Calculated properties

At the DFT (PBEsol) level, cubic TiTaFeCo (F-43m) shows an E_f of -0.29 eV/atom.